First-principles data

compound; space group; theory; result
Co2Pt6Cu5Ni3; C2, #5; MACE-MPA-0 (machine-learned potential); "G_Hill 70.20 GPa; Hill Young's modulus E_H 187.0 GPa; maximum phonon frequency at Γ (simulation cell) 234.4 cm-1; polycrystalline Poisson's ratio ν (Hill average) 0.332; polycrystalline longitudinal elastic wave velocity v_l 4.458 km s⁻¹; aggregate shear-wave velocity V_S 2.235 km s⁻¹"
Ba4Pd5Rh3Cd4; Cm, #8; PET-OMat-S (machine-learned potential); "G_Hill 14.57 GPa; Hill Young's modulus E_H 38.16 GPa; maximum phonon frequency at Γ (simulation cell) 196.9 cm-1; BaPd2Cd–BaRh2Cd mixing energy (Pmmn endmembers as reference) 23.68 meV atom⁻¹; polycrystalline Poisson's ratio ν (Hill average) 0.309; polycrystalline longitudinal elastic wave velocity v_l 2.704 km s⁻¹"
InSiS3; P-31m, #162; PET-OMAD-S+D3(BJ) (machine-learned potential); "G_Hill 22.92 GPa; Hill Young's modulus E_H 58.08 GPa; elastic modulus C11 127.6 GPa; elastic modulus C12 37.82 GPa; elastic modulus C13 14.73 GPa; elastic modulus C33 43.68 GPa"
LiNbRhIn; F-43m, #216; HSE; "G_Hill 74.15 GPa; Hill Young's modulus E_H 191.9 GPa; elastic modulus C11 224.3 GPa; elastic modulus C12 120.7 GPa; elastic modulus C44 94.28 GPa; polycrystalline Poisson's ratio ν (Hill average) 0.294"
Fe5Pt3PdNi; P4mm, #99; EAM (force field); "G_Hill 50.69 GPa; Hill Young's modulus E_H 139.3 GPa; elastic modulus C11 281.0 GPa; elastic modulus C12 128.6 GPa; elastic modulus C13 174.6 GPa; elastic modulus C33 181.5 GPa"
Ti6Si3N2; C2/m; PET-MAD-S 1.6 (machine-learned potential); "G_Hill 68.83 GPa; Hill Young's modulus E_H 177.9 GPa; maximum phonon frequency at Γ (simulation cell) 618.8 cm-1; polycrystalline Poisson's ratio ν (Hill average) 0.292; polycrystalline longitudinal elastic wave velocity v_l 7.325 km s⁻¹; aggregate shear-wave velocity V_S 3.967 km s⁻¹"
CdSiP2; I-42d; SevenNet-0 (machine-learned potential); "G_Hill 23.92 GPa; Hill Young's modulus E_H 64.31 GPa; elastic modulus C11 99.36 GPa; elastic modulus C12 56.76 GPa; elastic modulus C13 57.61 GPa; elastic modulus C33 79.95 GPa"
ScIn2N3; Immm; PET-OMat-S (machine-learned potential); "G_Hill 95.37 GPa; Hill Young's modulus E_H 240.7 GPa; polycrystalline Poisson's ratio ν (Hill average) 0.262; polycrystalline longitudinal elastic wave velocity v_l 6.511 km s⁻¹; aggregate shear-wave velocity V_S 3.698 km s⁻¹; elastic Debye temperature θ_D 526.5 K"